First-principles data

PBEsol (partly with r2SCAN force constants) + T-matrix and Boltzmann transport gives Zr replacing C in β-SiC (1E20 defects/cm3 of charge +2, Zr shifted off its lattice site (interstitial-like, adjacent vacancy), phonon scattering by carriers not included) (remark: the same calculation in r2SCAN missed its lab check on dopants that give free carriers; the defect's scattering is probably a little low; may not be converged in the phonon mesh; from a small supercell, whose images affect the defect strongly) a lattice contribution to the thermal conductivity at 200 K of 192 W/m·K, a lattice contribution to the thermal conductivity at 400 K of 114 W/m·K and a lattice contribution to the thermal conductivity at 600 K of 85.0 W/m·K.